Within r2SCAN meta-GGA, the (11-20) Au3BiIn3Sb2 surface (P3m1) (6.9 Å thin film) (remark: doubtful: it includes the strain energy of another functional's geometry) is found to have a surface energy σ of 0.37 J m-2.
Within mBEEF, the (100) surface of Au4AgSn (C2/m) (9.6 Å film) (remark: doubtful: it includes the strain energy of another functional's geometry) is found to have a surface energy σ of 0.56 J m-2.
the (10-10) AlNSiTi surface (P63mc) (12.3 Å thin film) was studied in DFT-LDA (remark: doubtful: it includes the strain energy of another functional's geometry), where its surface energy σ equals 1.50 J m-2.
Within r2SCAN meta-GGA, the (11-20) In2SSc2 surface (R-3m) (8.7 Å thin film) is found to have a surface energy σ of 0.92 J m-2.